formula, space group, theory, remark, formation energy [eV per atom]
SnMoSe4, P3m1, DFT (LDA), doubtful: it includes the strain energy of another functional's geometry, -0.28
Sc3In2Ga3, P-6m2, PW91, -, -0.32